DFT results

Calculations on Ba15Zr4Ti12SnO48 (space group R3m, rhombohedral) with the Bethe-Salpeter equation (on r2SCAN's bands) yield a lowest singlet exciton binding energy from the Bethe–Salpeter equation of 0.487 eV and a singlet–triplet energy gap ΔE_ST of 49.8 meV.
Calculations on La4Sc4BO10 (space group C2/m, monoclinic) with r²SCAN yield a maximum local moment m_max of 0.37 μB, a saturation magnetisation μ_0M_s of 0.00 T and an energy by which FM order is favored over the best competing order of -34.9 meV per magnetic atom.
Calculations on a rutile-type IrO2(110) slab with r²SCAN yield a work function Φ of 6.0 eV.
Calculations on Ti substituting for Ta (Ti_{Ta}) in BaTa6O16 (space group Amm2, orthorhombic) with r2SCAN, against HSE06's band edges yield a defect donor level below the conduction band edge of 3.06 eV, a defect acceptor level above the valence band edge of 0.63 eV and a distance of the deepest charge transition level from the closer band edge of 0.63 eV.
With optB86b-vdW, we obtain for LiCaP (space group Pnma, orthorhombic) a density of 2.31 g/cc and an energy above the lowest-energy combination of other phases of -91 meV per atom.
With r²SCAN, we obtain for CaPd5Ge2 (space group Immm, orthorhombic) a B_0 of 122 GPa.
With r2SCAN+rVV10, we obtain for Pa2Os6B (space group Fm-3m, cubic) an elongation of the equilibrium crystal habit of 1, a flatness of the minimum-surface-energy crystal shape of 1, a weighted surface energy of the Wulff shape of 3.164 J m-2, a nanoparticle formation energy (size 5 nm) of -0.006 eV/atom and a Wulff crystal sphericity of 0.97.
With derived from a search for surface states (r2SCAN), we obtain for Sr2PbO4 (space group Pbam) (remark: may differ on a face or cut of like energy) a semilocal E_g(surface)/E_g(bulk) of 88 %.
Calculations on AgCuHgGeTe4 (space group I-4) with TASK yield a calculated min. direct gap minus E_g (TASK mGGA) of 0.00 eV.
Calculations on RhMo7(P2O7)8 (space group P-1, triclinic) with r2SCAN+U yield a B_0 of 64 GPa.
With r2SCAN+U+rVV10, we obtain for Cr2O(PO4) (space group C2/c) an atomic volume of 11 A^3/atom.
With r²SCAN, we obtain for monticellite (CaMgSiO4) (space group Pnma, orthorhombic) an α_V/3 at 300 K (r2SCAN, full QHA) of 9.5 10⁻⁶/K and a percentage of the positive CTE contribution offset by negative-Grüneisen modes at 300 K (r2SCAN) of 0.00 %. Measurements on it find a linear thermal expansion coefficient of 10.8 10⁻⁶/K (monticellite).
Calculations on Pb4TiO10 (space group P-1) with HSE06 yield a calculated lowest direct bandgap of 1.29 eV and a calculated E_g (with SOC) of 1.33 eV.
With r²SCAN, we obtain for K2ZnSe2 (space group Ibam) a ΔH_f of -1.2 eV/atom.
Calculations on GdAlF6 (space group Fm-3m) with HSE06 yield a calculated electronic band gap of 9.4 eV.
With r²SCAN, we obtain for a Ti3Ag2(001) slab (space group I4/mmm, tetragonal) a work function Φ of 3.6 eV.
With r²SCAN, we obtain for La2Th2C3 (space group R-3m, rhombohedral) a B_0 of 56 GPa.
Calculations on Ba2SrTi2O7 (space group I4/mmm, tetragonal) with HSE06 yield a calculated lowest direct bandgap of 3.61 eV.
Calculations on Ti4TaAl3 (space group I4/mcm) (elements: metals) with r²SCAN yield a formation energy E_f of the most favorable swap defect between two different elements of 0.10 eV.
Calculations on ZnSnF4 (space group C2) with rev-vdW-DF2 yield a ΔH_f of -2.3 eV/atom.
With r2SCAN+rVV10, we obtain for Sn6SiO8 (space group F-43m, cubic) a B_0 of 46 GPa.
With r²SCAN, we obtain for the (010) surface of Zr8C4O3 (space group C2/m) a surface energy per unit area of 1.6 J m-2.
Calculations on KMgAs (space group P4/nmm, tetragonal) with derived from HSE06, and from the study of doping limits (r2SCAN, against HSE06's band edges) yield a doping-limit window width of 2.87 eV.
Calculations on a K2SiAs2(010) slab (space group Ibam, orthorhombic) with RPBE yield a ΔE_ads of undissociated CO2 at the RPBE level of -0.43 eV.